[r2SCAN ΔSCF on r2SCAN+rVV10 geometries] clean Ru(0001), Cr atom (in C4CrO4; bonded to 4 C, and to 3 Ru of the surface) of reacted Cr(CO)6 (split into C4CrO4 (on Ru) and 2 × CO (on Ru)), adsorption density 0.99 nm⁻² (remark: its lab check passed, but had no case like this; its calibration, in a metal, may not carry over; other products may be lower; less sure for a transition metal in a compound): Fermi-referenced Cr 2p3/2 XPS binding energy calibrated to a single measured peak = 573.67 eV